Calculated properties

We ran r²SCAN on Co3Ni2PdCu4 (space group P4/mmm) (remark: the magnetic order is undecided) and found that its largest atomic moment is 2.01 μB, its magnetisation is 0.00 T, its size of the spin polarisation at Fermi level is 0.00 % and its lead of parallel spins over the best other order is -1 meV per magnetic atom.
When Ni2MnY2Ge5 (space group Ibam, orthorhombic) is calculated with r²SCAN, the shear modulus is 52 GPa and the Young's modulus is 132 GPa.
When CuYBaO3 (space group Cmce, orthorhombic) is calculated with r²SCAN+rVV10, the formation energy is -2.7 eV/atom.
We ran r²SCAN on Pt71Pd8Mg (space group P4/m, tetragonal) and found that its largest atomic moment is 0.33 μB, its magnetisation is 0.16 T and its size of the spin polarisation at Fermi level is 11 %.
When CrPoI (space group P-3m1, trigonal) is calculated with r²SCAN+rVV10, the shear modulus is 14 GPa and the Young's modulus is 37 GPa.
We ran r²SCAN+rVV10 on SnOHBr (space group I-4, tetragonal) and found that its volume is 20 Å³/atom.
We ran r²SCAN+U+rVV10 on Mg4Co8Si16O40CNF9 (space group P1, triclinic) and found that its volume is 14 Å³/atom.
We ran r²SCAN+rVV10 on Sn3SrSe4 (space group Pm-3m, cubic) and found that its bulk modulus is 53 GPa.
We ran r²SCAN+U on Co3CuO5 (space group P3m1, trigonal) and found that its largest atomic moment is 2.06 μB and its size of the spin polarisation at Fermi level is 8 %.
When the (0001) Bi2Au3Cs3 surface (space group R-3m, rhombohedral) is calculated with r²SCAN, the ionization energy is 2.5 eV.
We ran r²SCAN on Mn2LaB6 (space group Immm, orthorhombic) and found that its formation energy is -0.5 eV/atom.
We ran r²SCAN+U on Cu5O4 (space group P-1, triclinic) and found that its density is 6.49 g/cm³ and its energy above competing phases is 43 meV/atom.
When Cu2AgSbO4 (space group Amm2, orthorhombic) is calculated with r²SCAN+rVV10, the density is 6.35 g/cm³, the energy above competing phases is 130 meV/atom, the cohesive energy is 4.08 eV/atom and the states at Fermi level is 0.02 per eV per atom.
We ran r²SCAN+DMFT at 600 K with a fixed double counting, paramagnetic on Fe5Be5GaSi4 (space group I4) (double counting: fixed, bands: r2scan, kelvin: 600) and found that its paramagnet's gap by DMFT is 0.0 eV, its mass enhancement by DMFT is 1.10, its electronic heat capacity coefficient γ by DMFT, per formula unit is 15.4 mJ/(mol K²), its lasting local moment by DMFT is 0.10 μB and its largest instantaneous local moment along one axis by DMFT is 1.51 μB.
When LiV2O4 (space group Fd-3m) is calculated with r²SCAN, the density is 4.15 g/cm³, the energy above competing phases is 12 meV/atom, the cohesive energy is 5.80 eV/atom and the states at Fermi level is 0.15 per eV per atom.
When GaFe3O6 (space group Cm, monoclinic) is calculated with r²SCAN+U, the volume is 11 Å³/atom.